Simulation summary

Cd3S3Te4Zn4 in R3m, #160 by PET-OMat-S (machine-learned potential) → formation enthalpy -0.5 eV per atom
CoPbS2 in P4/nmm, #129, nonmagnetic calculation by GAM → N(E) within ~0.4 eV of E_F 0.625 states/eV per atom
Cd4MgSTe4 in Cm, #8 by r2SCAN → volumetric mass density 5.174 g/cm^3, average nearest-neighbor distance 2.699 Å, cell parameter a 15.00 Å, b-axis lattice constant 4.537 Å, unit cell dimension c 11.05 Å, angle between the a and c axes of the conventional cell 119.8 degrees
NiPdSi4Zr2 in Pm, #6 by r2SCAN → formation enthalpy -0.4 eV per atom
CuPtScSn in F-43m, #216 by PBEsol → N(E) within ~0.2 eV of E_F 0.359 states/eV per atom, average Fermi velocity 5.136 10⁵ m/s, G_VRH 28.20 GPa, isotropic Young's modulus in the Voigt–Reuss–Hill (VRH) scheme 79.27 GPa, elastic constant C11 147.2 GPa, elastic constant C12 135.8 GPa
Hf3MoC3N in Amm2 by PET-MAD-S 1.6 (machine-learned potential) (remark: without LO-TO splitting) → top zone-centre optical mode 670 cm-1
Hf3Pt in Pm-3n, #223 by MACE-MPA-0 (machine-learned potential) → lowest optical phonon frequency at Γ (imaginary shown as negative) 16.13 cm-1
ScInGaAlAs4 in Pm, at 2 GPa by PBE0 → calculated minimum direct band gap 2.161 eV